Computed values

a single Sb adatom on Cu(110)
functional: transition-state theory on PBEsol with r2SCAN+rVV10's prefactor
remark: the same calculation in r2SCAN+rVV10 missed its lab check on barriers; the prefactor is assumed, and may be tenfold off
rate per path of exchange with a surface atom (25 °C): 3200 s⁻¹
rate per path of exchange with a surface atom (100 °C): 180000 s⁻¹
rate per path of exchange with a surface atom (250 °C): 1.8e+07 s⁻¹
rate per path of exchange with a surface atom (400 °C): 2.4e+08 s⁻¹

Cu_1 on Mo(211)
functional: transition-state theory on RPBE with r2SCAN+rVV10's prefactor
remark: the same calculation in r2SCAN+rVV10 missed its lab check on barriers; the prefactor is assumed, and may be tenfold off
rate per path of exchange with a surface atom (25 °C): 2.1e-14 s⁻¹
rate per path of exchange with a surface atom (100 °C): 3.6e-09 s⁻¹
rate per path of exchange with a surface atom (250 °C): 0.0033 s⁻¹
rate per path of exchange with a surface atom (400 °C): 6.8 s⁻¹

W/Au(111) (single adatom, 1.5% biaxial compression)
functional: transition-state theory on RPBE with r2SCAN+rVV10's prefactor
remark: not checked against measurements; the adatom is metastable, as it's lower once it enters or rearranges the surface; the prefactor is assumed, and may be tenfold off; only a scale, as the barrier is under 3 kT
rate per path of exchange with a surface atom (25 °C): 2.6e+11 s⁻¹
rate per path of exchange with a surface atom (100 °C): 3.9e+11 s⁻¹
rate per path of exchange with a surface atom (250 °C): 5.9e+11 s⁻¹
rate per path of exchange with a surface atom (400 °C): 7.5e+11 s⁻¹

single Co adatom on the Ta(110) surface alloy with 25 at.% Cr in the outermost layer
functional: transition-state theory on r2SCAN+rVV10 with PBEsol's prefactor
remark: not checked against measurements; functionals disagree on its spin; the added element's arrangement is assumed; the prefactor is assumed, and may be tenfold off
rate per path of exchange with a surface atom (25 °C): 4.1e-06 s⁻¹
rate per path of exchange with a surface atom (100 °C): 0.016 s⁻¹
rate per path of exchange with a surface atom (250 °C): 190 s⁻¹
rate per path of exchange with a surface atom (400 °C): 34000 s⁻¹

a single Ge adatom on Al(110)
functional: transition-state theory on RPBE with r2SCAN+rVV10's prefactor
remark: the same calculation in r2SCAN+rVV10 missed its lab check on barriers; the prefactor is assumed, and may be tenfold off
rate per path of exchange with a surface atom (25 °C): 0.085 s⁻¹
rate per path of exchange with a surface atom (100 °C): 43 s⁻¹
rate per path of exchange with a surface atom (250 °C): 51000 s⁻¹
rate per path of exchange with a surface atom (400 °C): 2.6e+06 s⁻¹

Pt_1 on Nb(100)
functional: transition-state theory on RPBE with r2SCAN+rVV10's prefactor
remark: the same calculation in r2SCAN+rVV10 missed its lab check on barriers; the prefactor is assumed, and may be tenfold off
rate per path of exchange with a surface atom (25 °C): 1.4e-11 s⁻¹
rate per path of exchange with a surface atom (100 °C): 6.1e-07 s⁻¹
rate per path of exchange with a surface atom (250 °C): 0.12 s⁻¹
rate per path of exchange with a surface atom (400 °C): 110 s⁻¹

single vanadium atom on the (100) face of rhodium
functional: transition-state theory on RPBE with r2SCAN+rVV10's prefactor
remark: the same calculation in r2SCAN+rVV10 missed its lab check on barriers; the prefactor is assumed, and may be tenfold off
rate per path of exchange with a surface atom (25 °C): 1.1 s⁻¹
rate per path of exchange with a surface atom (100 °C): 390 s⁻¹
rate per path of exchange with a surface atom (250 °C): 300000 s⁻¹
rate per path of exchange with a surface atom (400 °C): 1.2e+07 s⁻¹

a single Zr adatom on Pd(100)
functional: transition-state theory on RPBE with PBEsol's prefactor
remark: the same calculation in r2SCAN+rVV10 missed its lab check on barriers; the program warned about an electronic state; the slab's magnetism may be an artefact; the prefactor is assumed, and may be tenfold off
rate per path of exchange with a surface atom (25 °C): 1.3e+06 s⁻¹
rate per path of exchange with a surface atom (100 °C): 2.5e+07 s⁻¹
rate per path of exchange with a surface atom (250 °C): 7e+08 s⁻¹
rate per path of exchange with a surface atom (400 °C): 4.5e+09 s⁻¹

a single Co adatom on Ru(0001) with Bi in a quarter of its top layer
functional: transition-state theory on PBEsol
remark: not checked against measurements; the adatom is metastable, as it's lower once it enters or rearranges the surface; the clean slab's structure differs between functionals; the added element's arrangement is assumed; the prefactor is assumed, and may be tenfold off
rate per path of exchange with a surface atom (25 °C): 0.95 s⁻¹
rate per path of exchange with a surface atom (100 °C): 350 s⁻¹
rate per path of exchange with a surface atom (250 °C): 290000 s⁻¹
rate per path of exchange with a surface atom (400 °C): 1.2e+07 s⁻¹

Nb_1 on Ir(100)
functional: transition-state theory on PBEsol with r2SCAN+rVV10's prefactor
remark: the same calculation in r2SCAN+rVV10 missed its lab check on barriers; the prefactor is assumed, and may be tenfold off
rate per path of exchange with a surface atom (25 °C): 2e-12 s⁻¹
rate per path of exchange with a surface atom (100 °C): 1.4e-07 s⁻¹
rate per path of exchange with a surface atom (250 °C): 0.047 s⁻¹
rate per path of exchange with a surface atom (400 °C): 55 s⁻¹